Computed values

Calculations on the interface of CdTe with CdSeTe (Te fraction 0.4375) grown on CdTe(110) with HSE06 with spin–orbit coupling yield an electron barrier from the first layer into the second of -0.595 eV, a hole barrier from the first layer into the second of 0.201 eV, a theoretical first layer's gap of 1.27 eV and a theoretical second layer's gap of 0.873 eV.
Calculations on hexagonal Al5C3N(0001) with a rock-salt LiF(100) overlayer with r2SCAN+rVV10 with HSE06 band edges yield a valence offset (film less substrate) of -5.64 eV and a conduction offset (film less substrate) of 3.91 eV.
With r2SCAN+rVV10, we obtain for I4/mmm NbGa3(112) on R-3m GeSb2Te4(0001) (remark: this method failed a lab check: work of separation) a work of separation of 0.849 J/m².
Calculations on RhSi on GaAs(001) with r²SCAN yield an interface energy of 1.33 J/m².
Calculations on hexagonal Ti(0001) deposited on rhombohedral Sb2Te3(0001) with r2SCAN+rVV10 (remark: this method failed a lab check: work of separation) yield a work of separation of 2.27 J/m².
With r2SCAN+rVV10, we obtain for rock-salt NaI(100) deposited on tetragonal NaMgAs(001) a work of separation of 0.436 J/m², a shortest distance across of 2.94 Å and an interface dipole of 1.28 eV.
Calculations on Fm-3m TaN(100) on Fm-3m BaS(100) with r2SCAN+rVV10 with HSE06 band edges (remark: this method failed a lab check: a barrier's change between two metals on one substrate) yield an electron barrier of 0.111 eV and a hole barrier of 2.95 eV.
Calculations on cubic InP(110) with a monoclinic Ba2ZnO3(010) overlayer with r2SCAN+rVV10 with HSE06 band edges yield a valence offset (film less substrate) of -0.138 eV and a conduction offset (film less substrate) of 2.95 eV.